Relaxed structures from a DFT study of these cases:
- a Si vacancy with added H near the interface of amorphous SiO2 on amorphous InGaZnO4
- a Si vacancy near the interface of amorphous SiO2 on amorphous InGaZnO4

They can include metastable forms and reference structures, such as a clean host or a free molecule. Learned potentials proposed many of the starting structures, and made any amorphous part.

A periodic cell (Ga20In20O150Si34Zn20, charge +1, net moment 1 μB), relaxed in r2SCAN:
244
Lattice="11 0 0 0 11 0 0 0 26.3236" pbc="T T T"
O 4.767 10.336 0.03
Si 9.316 10.109 0.079
O 7.622 10.002 0.16
O 9.768 0.582 0.398
O 6.73 1.929 0.436
O 1.551 7.527 0.513
Zn 8.854 2.178 0.602
O 4.638 3.785 0.585
Zn 0.458 5.828 0.553
Ga 6.286 0.189 0.732
O 2.162 2.561 0.722
O 2.126 10.477 0.827
In 5.397 5.837 0.909
O 9.555 6.075 0.967
O 6.644 7.503 1.126
O 10.003 9.079 1.16
In 8.631 7.606 1.887
Ga 0.918 8.767 1.896
Zn 3.015 3.922 1.979
O 9.063 3.307 2.145
In 1.93 1.061 2.195
O 1.087 4.798 2.177
O 6.058 10.816 2.496
O 4.316 5.463 2.681
Zn 4.633 9.418 2.714
Ga 10.706 3.678 2.831
O 2.724 8.5 2.834
O 10.961 7.542 3.091
O 5.998 2.897 3.161
O 0.729 10.277 3.167
O 0.462 2.073 3.293
O 3.158 2.561 3.433
Zn 7.864 2.589 3.437
O 3.531 10.973 3.357
O 8.151 8.58 3.653
Ga 5.579 4.571 3.783
Zn 3.682 7.037 3.751
Zn 7.467 10.355 3.819
O 7.037 5.694 3.904
Zn 0.828 5.975 3.868
In 5.061 1.257 4.034
Ga 2.264 9.881 4.147
O 8.553 0.931 4.169
O 5.142 8.276 4.287
O 10.361 4.627 4.448
In 10.632 0.668 4.609
In 9.957 8.26 4.783
Zn 6.86 7.466 4.859
O 2.416 6.21 4.957
Ga 2.542 2.224 5.155
O 6.262 10.95 5.291
O 1.701 0.584 5.423
O 4.801 4.628 5.445
In 8.413 4.987 5.378
O 7.315 3.212 5.561
O 2.622 9.085 5.723
O 10.08 10.021 5.774
O 4.213 1.847 5.938
O 8.624 6.995 5.865
Zn 5.112 9.405 5.96
O 1.831 3.625 6.134
O 0.218 7.181 6.127
O 10.134 1.944 6.238
Zn 10.884 3.74 6.222
In 7.953 1.266 6.311
Ga 3.154 4.978 6.258
Ga 1.961 7.563 6.507
Ga 5.66 3.563 6.76
O 6.235 8.02 6.955
O 9.511 4.822 7.289
In 2.076 10.558 7.284
O 3.172 6.462 7.413
Ga 9.989 6.714 7.466
O 6.188 1.91 7.582
O 4.274 10.189 7.559
Ga 4.591 1.01 7.721
O 6.605 4.937 7.703
Zn 9.912 9.991 7.705
O 3.965 3.977 7.787
O 7.911 10.704 7.875
Zn 5.368 6.535 8.034
Ga 7.468 8.846 8.047
Zn 10.523 1.783 8.229
O 1.682 8.67 8.22
O 9.214 8.227 8.273
O 0.345 0.045 8.409
O 2.835 1.31 8.395
O 8.633 2.229 8.376
Ga 2.547 3.127 8.572
Ga 7.993 4.001 8.607
O 0.384 6.24 8.731
O 0.706 3.313 8.798
Ga 7.128 1.197 9.261
In 2.3 6.992 9.402
O 4.458 7.556 9.477
Ga 10.797 4.745 9.586
O 5.205 0.646 9.654
In 4.793 9.575 9.702
O 6.85 8.909 9.793
O 6.874 3.079 9.92
O 8.957 4.972 9.899
Zn 0.918 9.619 9.91
O 3.354 3.133 10.346
Zn 5.206 3.863 10.474
O 2.883 10.108 10.709
O 6.156 5.701 10.752
O 3.263 5.776 10.808
O 10.305 10.239 10.784
O 7.758 0.521 10.916
In 3.15 1.126 10.858
O 1.345 8.035 11.108
In 8.39 9.455 11.087
O 0.511 4.96 11.282
Ga 7.94 5.782 11.259
Ga 4.754 6.748 11.287
O 9.793 2.464 11.354
Zn 2.336 4.281 11.556
Ga 10.561 0.825 11.708
O 8.843 7.33 11.715
In 7.782 2.487 11.81
O 1.276 1.519 11.865
O 4.74 8.544 11.983
O 5.684 2.769 12.23
In 0.224 6.848 12.387
Zn 10.517 3.81 12.541
O 7.833 4.537 12.646
In 2.632 8.918 12.652
O 3.639 1.296 12.983
O 4.651 5.769 13.245
O 7.439 9.28 13.229
Ga 5.604 9.531 13.312
O 9.889 10.979 13.31
O 5.971 0.362 13.403
Si 5.124 1.773 13.424
O 2.234 6.878 13.43
O 2.486 4.159 13.478
O 10.353 5.434 13.624
O 10.473 8.388 13.647
Zn 8.571 7.774 13.708
O 1.398 10.217 13.749
Zn 7.927 0.109 13.939
In 1.845 1.955 13.91
In 6.175 4.408 13.892
Si 3.135 5.607 13.938
O 8.23 2.01 13.988
O 10.855 2.665 14.098
Si 10.855 9.89 14.092
O 4.147 9.264 14.44
O 5.305 2.718 14.708
Si 9.462 2.545 14.928
Si 9.62 5.485 15.082
O 8.438 6.556 15.075
O 8.98 4.014 15.415
O 3.317 5.619 15.548
O 6.04 5.714 15.735
O 10.371 10.062 15.651
O 2.251 1.712 15.848
Si 4.217 9.619 16.041
O 5.419 10.695 16.14
O 9.757 1.588 16.198
O 10.805 5.734 16.154
O 7.907 10.841 16.362
Si 9.527 0.044 16.613
O 2.886 10.255 16.677
O 6.733 5.446 16.79
O 4.732 8.307 16.828
Si 2.526 0.81 17.121
O 4.315 3.745 17.119
Si 3.378 5.049 17.057
Si 6.522 0.24 17.177
O 6.292 1.828 17.384
O 1.868 4.792 17.573
Si 0.405 5.514 17.614
O 6.721 6.536 17.688
O 3.795 1.348 18.003
Si 4.915 2.509 17.965
O 4.109 6.133 18.047
Si 5.211 7.294 17.973
O 1.268 0.803 18.136
O 9.881 10.77 18.149
O 0.585 7.001 18.238
O 10.406 4.624 18.524
O 6.466 10.498 18.615
Si 10.924 0.692 19.005
O 10.132 2.084 19.212
O 5.728 8.072 19.289
O 5.323 3.063 19.434
O 2.61 8.177 19.524
Si 1.186 7.402 19.667
Si 10.273 3.589 19.757
Si 5.868 9.623 19.837
O 4.344 9.996 20.246
O 0.251 0.033 20.43
O 3.078 3.931 20.433
O 1.444 6.062 20.515
O 0.186 8.395 20.461
O 0.59 3.595 20.674
Si 4.663 3.832 20.682
O 9.021 4.025 20.705
O 5.184 5.367 20.823
Si 3.33 8.871 20.811
Si 1.763 4.593 21.077
O 6.724 9.798 21.183
Si 0.602 9.727 21.302
O 4.059 7.703 21.682
O 2.183 9.62 21.663
O 4.949 3.029 22.049
Si 4.993 6.427 22.036
Si 8.791 3.941 22.304
O 6.478 6.941 22.359
O 7.516 3.014 22.609
O 1.906 4.752 22.672
O 10.822 9.802 22.691
Si 6.745 10.361 22.733
O 6.042 0.816 22.84
O 8.885 8.036 22.823
Si 6.075 2.412 23.025
O 10.149 3.422 23.005
O 8.526 5.406 23.012
O 8.326 10.606 23.044
Si 7.834 6.88 23.199
O 4.35 5.611 23.306
Si 9.422 9.474 23.383
O 6.094 9.339 23.778
Si 2.902 5.104 23.882
O 5.721 2.837 24.55
Si 10.568 3.459 24.576
O 2.345 6.396 24.705
O 0.743 2.379 24.818
O 2.962 3.748 24.782
O 7.546 6.931 24.805
O 9.677 9.437 24.97
O 2.995 0.966 25.13
O 2.825 9.132 25.073
O 10.904 4.956 25.154
O 9.134 3.196 25.329
Si 2.25 2.414 25.428
In 8.696 5.29 25.625
In 6.181 8.487 25.616
Si 2.746 7.618 25.697
Si 3.16 10.517 25.895
Si 5.935 3.227 26.106
O 4.3 7.314 26.167
O 6.859 4.576 26.283

A periodic cell (Ga20In20O150Si34Zn20, charge +2, net moment 2 μB), relaxed in r2SCAN:
244
Lattice="11 0 0 0 11 0 0 0 26.3236" pbc="T T T"
Si 9.347 10.091 0.045
O 7.652 9.984 0.113
O 9.801 0.558 0.383
O 6.757 1.907 0.413
Zn 0.472 5.805 0.547
O 1.556 7.51 0.494
Zn 8.875 2.147 0.59
O 4.66 3.75 0.551
Ga 6.313 0.166 0.712
O 2.173 2.544 0.708
O 2.167 10.471 0.81
In 5.412 5.802 0.89
O 9.568 6.05 0.952
O 6.654 7.471 1.112
O 10.018 9.042 1.114
In 8.641 7.584 1.87
Ga 0.908 8.736 1.89
Zn 3.006 3.906 1.972
O 9.047 3.292 2.12
In 1.919 1.043 2.18
O 1.079 4.778 2.169
O 6.05 10.791 2.467
O 4.3 5.437 2.648
Zn 4.619 9.404 2.707
Ga 10.688 3.663 2.813
O 2.698 8.481 2.822
O 5.977 2.878 3.139
O 10.931 7.52 3.072
O 0.715 10.264 3.138
O 0.443 2.057 3.27
O 3.52 10.954 3.348
O 3.138 2.543 3.423
Zn 7.843 2.57 3.407
O 8.135 8.564 3.627
Zn 3.66 7.012 3.722
Ga 5.554 4.548 3.767
Zn 7.445 10.336 3.805
O 7.01 5.675 3.881
Zn 0.799 5.957 3.86
In 5.04 1.244 4.022
Ga 2.244 9.868 4.131
O 8.529 0.916 4.151
O 5.114 8.255 4.265
O 10.332 4.61 4.428
In 10.61 0.657 4.588
Zn 6.832 7.451 4.831
In 9.93 8.244 4.767
O 2.392 6.198 4.938
Ga 2.516 2.216 5.144
O 6.232 10.929 5.269
O 1.677 0.574 5.405
O 4.763 4.61 5.422
In 8.38 4.973 5.358
O 7.281 3.195 5.545
O 2.604 9.078 5.708
O 8.592 6.984 5.849
O 10.073 10.006 5.752
O 4.188 1.845 5.926
Zn 5.067 9.39 5.942
O 1.802 3.611 6.137
O 0.19 7.162 6.107
O 10.109 1.925 6.228
Zn 10.851 3.723 6.198
Ga 3.125 4.971 6.245
In 7.923 1.253 6.29
Ga 1.933 7.555 6.477
Ga 5.622 3.546 6.738
O 6.191 8.003 6.927
O 9.481 4.807 7.26
In 2.033 10.554 7.268
O 3.143 6.46 7.395
Ga 9.952 6.703 7.443
O 4.236 10.184 7.547
O 6.15 1.887 7.564
Ga 4.542 1.007 7.707
O 6.568 4.928 7.669
Zn 9.873 9.981 7.674
O 3.935 3.972 7.782
O 7.877 10.688 7.852
Zn 5.321 6.527 8.014
Ga 7.427 8.831 8.009
Zn 10.486 1.778 8.226
O 1.632 8.671 8.193
O 9.175 8.217 8.256
O 0.296 0.032 8.408
O 2.786 1.31 8.376
O 8.593 2.214 8.357
Ga 2.503 3.126 8.551
Ga 7.954 3.987 8.561
O 0.346 6.236 8.716
O 0.666 3.309 8.816
Ga 7.074 1.195 9.228
In 2.253 7.011 9.372
O 4.413 7.558 9.47
O 5.143 0.654 9.65
Ga 10.754 4.75 9.571
In 4.747 9.58 9.683
O 8.913 4.97 9.846
O 6.801 8.894 9.755
O 6.825 3.077 9.884
Zn 0.856 9.635 9.887
O 3.293 3.148 10.342
Zn 5.157 3.856 10.45
O 6.101 5.69 10.716
O 2.826 10.127 10.693
O 3.173 5.81 10.8
O 10.263 10.24 10.826
O 7.668 0.501 10.898
In 3.115 1.142 10.868
In 8.339 9.463 11.018
O 1.272 8.047 11.084
Ga 7.885 5.765 11.188
O 9.728 2.426 11.343
O 0.393 4.974 11.312
Ga 4.702 6.745 11.273
Zn 2.24 4.308 11.51
O 8.764 7.323 11.681
Ga 10.535 0.823 11.752
In 7.713 2.471 11.765
O 1.242 1.527 11.892
O 4.689 8.571 11.973
O 5.656 2.789 12.209
In 0.196 6.866 12.394
Zn 10.271 3.877 12.507
O 7.889 4.52 12.585
In 2.584 8.937 12.592
O 3.591 1.37 13.009
O 4.625 5.811 13.143
O 7.351 9.289 13.229
Ga 5.523 9.565 13.316
Si 5.086 1.844 13.43
O 2.439 4.245 13.446
O 2.188 6.923 13.434
O 9.838 10.968 13.355
O 5.896 0.4 13.478
Zn 8.468 7.77 13.6
O 10.271 5.499 13.688
O 10.34 8.334 13.7
O 1.315 10.118 13.732
Zn 7.871 0.115 13.884
In 1.811 2.157 13.873
In 6.209 4.512 13.922
Si 3.143 5.67 13.877
O 8.165 2.015 13.981
O 10.765 2.732 14.045
Si 10.784 9.841 14.11
O 4.061 9.307 14.439
O 5.268 2.824 14.687
Si 9.411 2.513 14.902
O 8.266 6.479 15.034
Si 9.572 5.402 15.126
O 6.893 6.002 15.262
O 8.945 3.971 15.482
O 3.458 5.687 15.477
O 10.338 10.004 15.685
O 2.147 2.173 15.85
Si 3.972 9.77 16
O 9.746 1.551 16.154
O 10.637 5.867 16.228
O 5.374 10.519 16.277
O 2.713 10.672 16.392
O 7.882 10.807 16.384
Si 9.502 0.022 16.609
Si 2.433 1.155 17.029
Si 3.407 5.073 16.96
O 3.907 8.483 16.984
O 4.461 3.878 17.093
Si 6.503 0.203 17.189
O 6.266 1.796 17.315
O 1.859 4.726 17.337
Si 0.455 5.505 17.556
O 3.74 1.53 17.938
Si 4.964 2.585 17.914
O 1.21 1.048 18.081
O 3.929 6.162 18.081
O 0.847 6.98 18.149
O 9.891 10.821 18.154
O 7.887 6.377 18.344
Si 4.168 7.706 18.338
O 10.486 4.688 18.552
O 6.516 10.562 18.68
Si 10.91 0.791 18.976
O 5.499 8.171 19.136
O 8.409 7.078 19.175
O 10.078 2.145 19.267
O 5.397 3.087 19.397
O 2.889 8.135 19.488
Si 1.331 7.358 19.61
Si 10.283 3.653 19.782
Si 5.891 9.641 19.831
O 0.376 8.438 20.29
O 0.342 0.075 20.357
O 3.111 3.853 20.385
O 4.399 10.085 20.355
O 1.631 6.08 20.496
O 0.615 3.652 20.674
Si 4.702 3.815 20.651
O 9.05 4.125 20.728
O 5.127 5.382 20.82
Si 3.466 8.931 20.958
Si 1.847 4.569 21.065
O 6.768 9.669 21.166
Si 0.64 9.76 21.217
O 2.206 9.601 21.64
O 4.127 7.715 21.758
O 5.002 3.018 22.013
Si 5.044 6.39 22.083
Si 8.823 3.934 22.324
O 6.542 6.883 22.337
O 7.558 2.98 22.576
O 1.995 4.755 22.644
O 10.823 9.755 22.57
O 6.079 0.774 22.743
Si 6.776 10.31 22.702
O 8.933 7.995 22.806
Si 6.117 2.367 22.987
O 10.188 3.397 22.99
O 8.355 10.568 22.997
O 8.552 5.371 23.084
Si 7.874 6.859 23.223
Si 9.455 9.445 23.346
O 4.412 5.594 23.354
O 6.113 9.303 23.748
Si 2.943 5.092 23.9
O 5.75 2.765 24.513
Si 10.6 3.428 24.57
O 2.364 6.393 24.68
O 0.776 2.345 24.79
O 2.985 3.728 24.773
O 7.575 6.946 24.814
O 9.748 9.457 24.92
O 3.032 0.952 25.107
O 10.941 4.923 25.145
O 2.844 9.118 25.052
O 9.164 3.162 25.311
Si 2.275 2.389 25.42
In 8.718 5.255 25.619
In 6.184 8.475 25.616
Si 2.758 7.608 25.691
Si 3.191 10.504 25.877
Si 5.954 3.192 26.069
O 6.863 4.554 26.212
O 4.309 7.295 26.159
O 4.806 10.31 26.305

A periodic cell (Ga20In20O150Si34Zn20), relaxed in r2SCAN:
244
Lattice="11 0 0 0 11 0 0 0 26.3236" pbc="T T T"
O 4.777 10.327 0.028
Si 9.317 10.116 0.097
O 7.625 10.001 0.176
O 6.734 1.923 0.406
O 9.767 0.58 0.456
O 1.559 7.508 0.515
Zn 8.849 2.181 0.62
O 4.66 3.775 0.559
Zn 0.466 5.807 0.581
Ga 6.286 0.191 0.74
O 2.175 2.546 0.727
O 2.137 10.471 0.828
In 5.407 5.822 0.913
O 9.559 6.053 0.975
O 6.646 7.492 1.128
O 10.009 9.054 1.142
In 8.636 7.59 1.886
Ga 0.924 8.736 1.914
Zn 3.008 3.906 1.995
In 1.929 1.042 2.205
O 9.04 3.296 2.167
O 1.08 4.774 2.194
O 6.058 10.802 2.498
O 4.308 5.433 2.673
Zn 4.637 9.396 2.733
Ga 10.691 3.657 2.845
O 2.719 8.478 2.842
O 10.953 7.512 3.088
O 5.985 2.864 3.152
O 0.731 10.252 3.169
O 0.438 2.041 3.28
O 3.146 2.528 3.433
O 3.533 10.946 3.364
Zn 7.855 2.565 3.473
O 8.146 8.555 3.652
Ga 5.561 4.533 3.788
Zn 3.675 7.01 3.76
Zn 7.461 10.326 3.829
O 7.015 5.659 3.913
Zn 0.808 5.949 3.912
In 5.062 1.227 4.049
O 8.551 0.896 4.183
Ga 2.262 9.864 4.164
O 5.138 8.245 4.287
O 10.341 4.6 4.453
In 10.632 0.645 4.622
In 9.95 8.235 4.784
Zn 6.851 7.433 4.874
O 2.418 6.188 4.965
Ga 2.548 2.2 5.17
O 6.25 10.904 5.293
O 1.708 0.555 5.427
O 4.772 4.579 5.442
In 8.385 4.95 5.397
O 7.304 3.159 5.547
O 2.624 9.056 5.731
O 10.103 9.988 5.779
O 4.221 1.827 5.946
O 8.62 6.964 5.85
Zn 5.095 9.362 5.984
O 1.811 3.614 6.09
O 0.221 7.144 6.107
Zn 10.875 3.702 6.233
In 7.949 1.227 6.332
O 10.135 1.904 6.259
Ga 3.137 4.952 6.277
Ga 1.958 7.54 6.53
Ga 5.613 3.503 6.763
O 6.227 7.963 6.95
O 9.509 4.789 7.268
In 2.075 10.524 7.307
O 3.178 6.44 7.426
Ga 9.994 6.675 7.452
O 6.176 1.861 7.589
O 4.272 10.139 7.583
O 6.588 4.888 7.67
Zn 9.911 9.954 7.714
Ga 4.59 0.951 7.761
O 3.933 3.935 7.792
O 7.912 10.655 7.864
Ga 7.461 8.801 8.037
Zn 5.356 6.503 8.087
O 9.212 8.185 8.246
O 1.661 8.634 8.219
Zn 10.511 1.745 8.271
O 0.336 0.005 8.431
O 2.832 1.268 8.39
O 8.613 2.182 8.376
Ga 2.555 3.072 8.631
Ga 7.946 3.944 8.602
O 0.392 6.194 8.699
O 0.709 3.276 8.802
Ga 7.114 1.15 9.29
In 2.29 6.977 9.431
O 4.444 7.544 9.521
Ga 10.78 4.715 9.56
O 5.197 0.606 9.676
O 6.86 8.858 9.777
In 4.824 9.538 9.806
O 6.837 3.038 9.913
O 8.944 4.888 9.861
Zn 0.906 9.592 9.945
O 3.342 3.067 10.394
Zn 5.197 3.83 10.57
O 6.163 5.678 10.707
O 3.287 5.706 10.751
O 2.897 10.056 10.757
O 10.309 10.194 10.848
O 7.744 0.47 10.932
In 3.172 1.072 10.969
O 1.288 7.991 11.107
In 8.4 9.353 11.1
Ga 7.946 5.742 11.224
O 9.807 2.366 11.335
O 0.442 4.953 11.274
Ga 4.758 6.699 11.341
Zn 2.266 4.291 11.506
O 8.933 7.237 11.584
Ga 10.593 0.756 11.813
In 7.792 2.465 11.784
O 1.308 1.434 11.942
O 4.748 8.449 12.135
O 5.713 2.634 12.236
In 0.015 6.88 12.341
Zn 10.435 3.782 12.498
O 7.876 4.486 12.6
In 2.624 8.854 12.685
O 7.432 9.253 13.024
O 3.634 1.286 13.083
O 4.667 5.686 13.137
O 2.471 4.167 13.424
O 2.206 6.832 13.357
O 9.838 10.89 13.377
Si 5.152 1.716 13.487
O 5.928 0.269 13.566
Ga 5.608 9.333 13.642
Zn 7.876 0.103 13.706
O 10.402 5.362 13.681
Si 3.155 5.606 13.843
O 10.158 8.217 13.784
O 1.218 9.919 13.78
O 8.227 1.998 13.994
In 1.905 2.126 13.951
O 10.842 2.536 13.97
In 6.249 4.418 13.995
Zn 8.235 7.893 14.163
Si 10.689 9.707 14.165
O 3.905 9.476 14.448
O 5.282 2.736 14.716
Si 9.528 2.382 14.901
O 8.364 6.188 15.104
O 6.398 8.139 15.052
Si 9.773 5.265 15.151
O 3.437 5.677 15.424
O 7.141 5.505 15.543
O 9.246 3.821 15.576
O 10.166 9.831 15.721
O 2.068 2.326 15.95
Si 3.873 9.937 16.014
O 9.857 1.388 16.12
O 10.868 5.792 16.198
O 5.245 10.773 16.259
O 2.584 10.81 16.394
O 6.482 8.142 16.521
O 7.818 10.864 16.471
Si 9.442 10.928 16.654
Si 3.594 5.264 16.963
O 3.927 8.673 17.014
Si 2.368 1.269 17.102
O 4.432 3.907 17.071
Si 6.428 0.323 17.202
O 6.259 1.927 17.325
Si 5.188 7.797 17.524
O 2.1 5.157 17.605
Si 0.528 5.577 17.648
O 4.577 6.325 17.698
Si 4.934 2.654 17.927
O 3.703 1.603 17.982
O 1.163 1.149 18.17
O 9.907 10.753 18.183
O 0.434 7.035 18.346
O 10.645 4.507 18.489
O 6.388 10.764 18.721
Si 10.87 0.761 19.027
O 5.837 8.241 18.96
O 9.973 2.076 19.334
O 5.346 3.148 19.416
O 2.548 8.037 19.623
Si 10.338 3.58 19.777
Si 1.074 7.38 19.772
Si 5.85 9.669 19.769
O 4.302 9.919 20.193
O 0.327 0.06 20.402
O 3.113 4.089 20.414
O 1.224 6.013 20.611
O 0.132 8.433 20.551
O 0.664 3.471 20.692
Si 4.692 3.901 20.667
O 9.138 4.181 20.711
Si 3.317 8.815 20.823
O 5.275 5.403 20.853
Si 1.747 4.575 21.103
O 6.664 9.752 21.162
Si 0.62 9.778 21.323
O 4.095 7.699 21.715
O 2.196 9.605 21.682
O 4.942 3.053 22.02
Si 5.039 6.437 22.072
Si 8.827 3.996 22.29
O 6.51 6.973 22.423
O 7.528 3.073 22.52
O 1.931 4.711 22.695
O 10.838 9.912 22.71
Si 6.732 10.366 22.689
O 6.066 0.845 22.766
O 8.938 8.065 22.833
Si 6.099 2.439 22.965
O 10.157 3.431 23.011
O 8.318 10.617 22.978
O 8.559 5.434 23.058
Si 7.883 6.92 23.232
O 4.379 5.601 23.323
Si 9.435 9.528 23.372
O 6.102 9.388 23.791
Si 2.93 5.088 23.893
O 5.77 2.847 24.504
Si 10.582 3.45 24.582
O 2.362 6.383 24.704
O 0.76 2.372 24.815
O 2.989 3.732 24.794
O 7.606 6.982 24.837
O 9.671 9.507 24.96
O 3.008 0.955 25.129
O 2.832 9.12 25.078
O 10.922 4.944 25.167
O 9.151 3.18 25.335
Si 2.266 2.402 25.435
In 8.716 5.286 25.619
In 6.189 8.497 25.619
Si 2.756 7.604 25.702
Si 3.169 10.507 25.898
Si 5.953 3.227 26.069
O 6.871 4.58 26.249
O 4.312 7.305 26.168

A periodic cell (Ga20In20O150Si34Zn20, charge -2, net moment 2 μB), relaxed in r2SCAN:
244
Lattice="11 0 0 0 11 0 0 0 26.3236" pbc="T T T"
O 4.423 7.304 0.003
Si 9.41 10.163 0.026
O 7.734 10.04 0.184
O 9.882 0.64 0.285
O 6.783 1.924 0.432
Zn 0.562 5.801 0.477
Zn 8.903 2.184 0.591
O 2.197 2.553 0.639
O 4.731 3.818 0.591
O 1.644 7.508 0.561
Ga 6.345 0.179 0.744
O 9.68 6.099 0.84
O 2.304 10.503 0.831
O 6.819 7.517 1.08
O 10.162 9.141 1.07
In 5.626 5.801 1.206
In 8.829 7.659 1.74
Zn 2.89 3.955 1.899
Ga 0.952 8.751 1.939
O 8.957 3.411 2.055
In 1.901 1.081 2.159
O 0.981 4.788 2.155
O 6.018 10.718 2.477
O 4.039 5.419 2.654
Ga 10.592 3.681 2.811
Zn 4.546 9.392 2.763
O 2.686 8.515 2.902
O 0.273 2.02 3.079
O 5.808 2.758 3.128
O 10.89 7.546 3.096
O 0.732 10.332 3.061
O 6.675 5.513 3.233
Zn 7.719 2.73 3.335
O 2.955 2.611 3.371
O 8.155 8.617 3.419
O 3.511 10.972 3.429
Ga 5.264 4.401 3.727
Zn 7.574 10.381 3.721
Zn 3.52 6.977 3.792
Zn 0.701 5.925 3.864
O 8.482 1.052 3.996
In 5.126 1.081 4.107
Zn 6.758 7.28 4.117
Ga 2.178 9.957 4.196
O 5.069 8.178 4.291
In 10.544 0.691 4.509
O 10.285 4.55 4.478
In 9.767 8.156 4.809
O 2.253 6.156 5.003
Ga 2.539 2.214 5.118
O 1.596 0.633 5.34
O 6.415 10.836 5.286
O 7.204 3.231 5.426
O 8.162 6.92 5.411
O 4.728 4.705 5.455
In 8.322 4.936 5.493
O 9.762 10.043 5.572
O 1.791 9.023 5.655
O 4.256 1.971 5.806
Zn 5.46 9.16 6.066
In 7.89 1.25 6.223
O 9.994 1.9 6.202
O 1.824 3.548 6.241
O 10.924 7.039 6.183
Ga 3.104 4.992 6.346
Zn 10.813 3.703 6.37
Ga 1.686 7.46 6.548
Ga 5.513 3.499 6.734
O 4.047 10.182 6.846
O 9.424 4.891 7.282
In 1.953 10.453 7.251
O 6.117 1.837 7.459
O 2.91 6.435 7.456
O 6.293 8.108 7.482
Zn 9.815 9.96 7.492
Ga 4.58 0.762 7.58
O 6.55 4.836 7.693
Ga 10.014 6.622 7.745
O 3.917 3.88 7.863
O 7.932 10.716 7.918
O 2.822 1.175 8.095
Zn 10.307 1.643 8.249
O 9.231 8.21 8.229
Ga 2.303 2.92 8.298
O 1.51 8.6 8.283
O 0.196 10.959 8.348
O 8.479 2.243 8.384
O 0.424 3.251 8.531
Zn 5.756 6.558 8.542
Ga 7.534 8.959 8.504
Ga 7.747 3.912 8.778
O 0.373 6.12 8.893
Ga 7.05 1.132 9.148
O 5.346 0.271 9.313
In 2.347 6.975 9.467
O 4.389 7.638 9.633
Ga 10.73 4.578 9.665
O 8.888 4.792 9.918
Zn 0.527 9.366 9.859
O 6.534 2.991 9.967
Zn 4.664 3.738 10.04
O 2.692 2.91 10.096
O 7.102 9.005 10.287
In 5.034 9.49 10.38
O 3.432 5.423 10.538
O 6.296 5.971 10.479
O 7.818 0.593 10.817
O 10.22 10.243 10.906
O 1.378 7.999 11.119
O 3.186 10.202 11.118
In 3.018 1.206 11.258
O 0.42 4.824 11.346
Ga 7.951 5.767 11.285
Ga 4.737 6.534 11.341
O 9.14 7.118 11.404
O 9.575 2.366 11.467
Zn 2.285 4.178 11.533
O 4.457 2.794 11.822
Ga 10.491 0.809 11.895
In 7.507 2.469 11.921
In 8.627 9.129 11.86
O 1.161 1.558 12.137
O 4.748 8.241 12.192
In 0.079 6.847 12.399
Zn 10.349 3.775 12.624
O 7.625 4.457 12.558
In 2.68 8.903 12.804
O 6.127 1.171 12.874
O 4.455 5.673 13.055
Si 4.853 2.112 13.265
O 7.19 9.595 13.348
O 9.755 0.003 13.417
O 10.168 8.471 13.406
O 3.54 1.174 13.528
O 2.292 4.189 13.489
O 2.115 6.861 13.466
O 10.274 5.423 13.706
Ga 5.814 8.445 13.774
O 1.27 10.049 13.792
Si 3.042 5.584 13.902
O 6.762 6.921 13.962
Zn 7.531 0.305 14.064
In 6.237 4.892 14.129
Si 10.707 9.824 14.095
In 1.788 2.156 14.163
O 10.755 2.646 14.154
O 8.159 2.093 14.295
O 5.184 3.17 14.395
O 4.204 9.134 14.574
Si 9.456 2.562 15.128
Si 10.076 5.436 15.323
O 3.507 5.636 15.461
O 9.214 4.073 15.679
O 10.342 9.953 15.687
Zn 7.64 6.929 15.821
O 9.458 6.752 15.923
O 0.542 5.247 16.038
Si 4.118 9.892 16.027
O 6.932 5.069 16.117
O 5.457 10.826 16.095
O 2.048 2.332 16.154
O 2.82 10.823 16.249
O 9.867 1.531 16.319
O 7.951 10.835 16.477
O 6.434 8.121 16.579
Si 9.573 10.976 16.653
Si 3.778 5.224 17.002
Si 2.523 1.172 17.127
O 4.63 3.873 17.074
Si 6.555 0.28 17.189
O 4.112 8.873 17.284
O 6.42 1.886 17.352
Si 0.828 5.381 17.605
O 4.675 6.353 17.721
Si 5.319 7.833 17.665
O 2.393 5.017 17.819
Si 5.088 2.613 17.935
O 3.876 1.539 17.968
O 1.395 0.863 18.25
O 0.641 6.898 18.188
O 10.02 10.695 18.178
O 10.83 4.435 18.476
O 6.414 10.668 18.678
Si 0.014 0.654 19.03
O 5.878 8.163 19.189
O 10.181 2.015 19.301
O 5.443 3.075 19.453
O 2.651 8.023 19.548
Si 1.191 7.321 19.633
Si 10.479 3.524 19.754
Si 5.901 9.658 19.826
O 4.362 9.937 20.275
O 0.21 8.364 20.395
O 3.201 4.018 20.484
O 1.346 5.997 20.545
O 0.351 10.991 20.456
O 9.217 4.091 20.635
O 0.754 3.468 20.744
Si 4.78 3.832 20.694
Si 3.384 8.766 20.787
O 5.37 5.333 20.853
Si 1.84 4.581 21.116
O 6.749 9.839 21.186
Si 0.672 9.655 21.275
O 4.131 7.628 21.677
O 2.236 9.49 21.662
Si 5.106 6.398 22.036
O 5.02 2.996 22.055
Si 8.895 3.96 22.216
O 6.564 6.977 22.361
O 7.602 3.036 22.484
O 1.999 4.808 22.705
O 10.919 9.745 22.681
Si 6.835 10.371 22.73
O 8.972 8.032 22.777
O 6.158 0.833 22.906
O 8.613 5.409 22.945
Si 6.189 2.434 23.014
O 10.217 3.407 22.953
O 8.432 10.615 22.97
Si 7.929 6.88 23.173
O 4.473 5.588 23.316
Si 9.498 9.467 23.34
O 6.24 9.336 23.796
Si 3.032 5.083 23.906
O 5.885 2.909 24.532
Si 10.653 3.429 24.517
O 0.836 2.345 24.71
O 3.09 3.676 24.722
O 2.512 6.33 24.817
O 7.661 6.916 24.774
O 9.716 9.445 24.927
O 3.073 0.924 25.064
O 0.012 4.916 25.09
O 2.943 9.073 25.108
O 9.225 3.168 25.28
Si 2.329 2.371 25.357
In 8.769 5.249 25.578
In 6.252 8.451 25.625
Si 2.892 7.579 25.799
Si 3.28 10.498 25.868
Si 6.017 3.261 26.114
O 4.897 10.338 26.25
O 6.97 4.577 26.317
